Relaxed structures from a DFT study of CCF3 adsorbed on Rh(100)

They can include metastable forms and reference structures, such as a clean host or a free molecule. Learned potentials proposed many of the starting structures, and made any amorphous part.

A slab (C2F3Rh80), relaxed in rev-vdW-DF2 with the first 48 atoms held:
85
Lattice="10.7803 0 0 0 10.7803 0 0 0 25" pbc="T T F"
Rh 0 0 6
Rh 2.695 0 6
Rh 5.39 0 6
Rh 8.085 0 6
Rh 0 2.695 6
Rh 2.695 2.695 6
Rh 5.39 2.695 6
Rh 8.085 2.695 6
Rh 0 5.39 6
Rh 2.695 5.39 6
Rh 5.39 5.39 6
Rh 8.085 5.39 6
Rh 0 8.085 6
Rh 2.695 8.085 6
Rh 5.39 8.085 6
Rh 8.085 8.085 6
Rh 1.347 1.347 7.906
Rh 4.043 1.347 7.906
Rh 6.738 1.347 7.906
Rh 9.433 1.347 7.906
Rh 1.347 4.043 7.906
Rh 4.043 4.043 7.906
Rh 6.738 4.043 7.906
Rh 9.433 4.043 7.906
Rh 1.347 6.738 7.906
Rh 4.043 6.738 7.906
Rh 6.738 6.738 7.906
Rh 9.433 6.738 7.906
Rh 1.347 9.433 7.906
Rh 4.043 9.433 7.906
Rh 6.738 9.433 7.906
Rh 9.433 9.433 7.906
Rh 0 0 9.811
Rh 2.695 0 9.811
Rh 5.39 0 9.811
Rh 8.085 0 9.811
Rh 0 2.695 9.811
Rh 2.695 2.695 9.811
Rh 5.39 2.695 9.811
Rh 8.085 2.695 9.811
Rh 0 5.39 9.811
Rh 2.695 5.39 9.811
Rh 5.39 5.39 9.811
Rh 8.085 5.39 9.811
Rh 0 8.085 9.811
Rh 2.695 8.085 9.811
Rh 5.39 8.085 9.811
Rh 8.085 8.085 9.811
Rh 1.352 1.347 11.73
Rh 4.042 1.347 11.745
Rh 6.733 1.347 11.73
Rh 9.432 1.349 11.695
Rh 1.351 4.046 11.725
Rh 4.043 4.04 11.736
Rh 6.734 4.046 11.725
Rh 9.433 4.047 11.731
Rh 1.345 6.738 11.737
Rh 4.043 6.738 11.728
Rh 6.74 6.738 11.737
Rh 9.433 6.738 11.745
Rh 1.351 9.429 11.725
Rh 4.043 9.435 11.737
Rh 6.734 9.429 11.725
Rh 9.433 9.428 11.73
Rh 8.102 0.02 13.611
Rh 10.762 0.019 13.611
Rh 2.687 2.7 13.553
Rh 5.398 2.7 13.553
Rh 8.102 2.679 13.611
Rh 10.761 2.679 13.611
Rh 0.005 5.382 13.553
Rh 2.693 5.388 13.555
Rh 5.392 5.388 13.555
Rh 8.081 5.382 13.553
Rh 0.005 8.095 13.554
Rh 2.693 8.087 13.554
Rh 5.392 8.087 13.554
Rh 8.081 8.094 13.553
Rh 2.685 10.776 13.554
Rh 5.399 10.776 13.554
C 9.436 1.34 14.568
C 9.432 1.347 16.089
F 9.261 0.102 16.61
F 10.597 1.83 16.603
F 8.432 2.123 16.594

A slab (C2F3Rh80), relaxed in rev-vdW-DF2 with the first 48 atoms held:
85
Lattice="10.7803 0 0 0 10.7803 0 0 0 25" pbc="T T F"
Rh 0 0 6
Rh 2.695 0 6
Rh 5.39 0 6
Rh 8.085 0 6
Rh 0 2.695 6
Rh 2.695 2.695 6
Rh 5.39 2.695 6
Rh 8.085 2.695 6
Rh 0 5.39 6
Rh 2.695 5.39 6
Rh 5.39 5.39 6
Rh 8.085 5.39 6
Rh 0 8.085 6
Rh 2.695 8.085 6
Rh 5.39 8.085 6
Rh 8.085 8.085 6
Rh 1.347 1.347 7.906
Rh 4.043 1.347 7.906
Rh 6.738 1.347 7.906
Rh 9.433 1.347 7.906
Rh 1.347 4.043 7.906
Rh 4.043 4.043 7.906
Rh 6.738 4.043 7.906
Rh 9.433 4.043 7.906
Rh 1.347 6.738 7.906
Rh 4.043 6.738 7.906
Rh 6.738 6.738 7.906
Rh 9.433 6.738 7.906
Rh 1.347 9.433 7.906
Rh 4.043 9.433 7.906
Rh 6.738 9.433 7.906
Rh 9.433 9.433 7.906
Rh 0 0 9.811
Rh 2.695 0 9.811
Rh 5.39 0 9.811
Rh 8.085 0 9.811
Rh 0 2.695 9.811
Rh 2.695 2.695 9.811
Rh 5.39 2.695 9.811
Rh 8.085 2.695 9.811
Rh 0 5.39 9.811
Rh 2.695 5.39 9.811
Rh 5.39 5.39 9.811
Rh 8.085 5.39 9.811
Rh 0 8.085 9.811
Rh 2.695 8.085 9.811
Rh 5.39 8.085 9.811
Rh 8.085 8.085 9.811
Rh 1.352 1.347 11.73
Rh 4.042 1.347 11.745
Rh 6.733 1.347 11.73
Rh 9.431 1.348 11.695
Rh 1.351 4.046 11.725
Rh 4.042 4.04 11.737
Rh 6.734 4.046 11.725
Rh 9.433 4.047 11.73
Rh 1.345 6.738 11.737
Rh 4.042 6.738 11.728
Rh 6.74 6.738 11.736
Rh 9.433 6.738 11.745
Rh 1.351 9.429 11.725
Rh 4.042 9.435 11.737
Rh 6.734 9.43 11.725
Rh 9.433 9.428 11.73
Rh 8.101 0.018 13.611
Rh 10.761 0.018 13.611
Rh 2.686 2.7 13.553
Rh 5.398 2.7 13.553
Rh 8.101 2.677 13.611
Rh 10.761 2.678 13.611
Rh 0.005 5.381 13.554
Rh 2.693 5.388 13.554
Rh 5.392 5.388 13.554
Rh 8.081 5.382 13.553
Rh 0.005 8.095 13.554
Rh 2.693 8.087 13.554
Rh 5.392 8.087 13.554
Rh 8.081 8.093 13.553
Rh 2.686 10.776 13.553
Rh 5.398 10.776 13.553
C 9.44 1.347 14.568
C 9.432 1.347 16.089
F 8.835 0.234 16.599
F 10.688 1.392 16.612
F 8.759 2.418 16.596
